| crystal | space group | case | functional | remark | magnetization M [Bohr magnetons per atom] |
|---|---|---|---|---|---|
| Mn2RuSn | F-43m | (110) surface, 6.4 Å film | HSE06 | - | 2.01 |
| TmH₃ | #194 | (0001) face, slab thickness = 12.8 Å | PBEsol | - | 0.44 |
| NiS₆F₂ | #12 | - | TASK | not the ground state | 0.22 |
| Co₃Fe₂Ge | #164 | (101̄0) face, slab thickness = 10.3 Å | PBEsol | - | 1.58 |
| Cu₄Ag₂Ni | #160 | (112̄0) face, slab thickness = 6.6 Å | HSE06 | - | 0.13 |
| V₂TiHfO₈ | #6 | - | PBEsol | - | 0.17 |
| CuTbSb₂ | #129 | (100) face, slab thickness = 4.3 Å | r2SCAN | doubtful: the cell isn't fully relaxed | 1.47 |
| Al₄Co₈NbTa₃ | #221 | - | PBEsol | - | 0.49 |
| CrFrSe₂ | - | thin (112̄0)-oriented layer, thickness t ≈ 8 Å (ordered-cell indices) | HSE06 | - | 0.75 |
| AgCuPt₂Mn₄ | #21 | - | PBEsol | not the ground state | 1.94 |
| PdCrO4 | I41md | - | HSE06 | - | 0.33 |
| VZr₂Hf₂Se₁₀ | #12 | free-standing 2D crystal, 2L | SOGGA | - | 0.07 |